Calculations on Cr4WO12 in C2/c with r²SCAN+U yield a net magnetic moment μ of 0.0 Bohr magnetons per atom.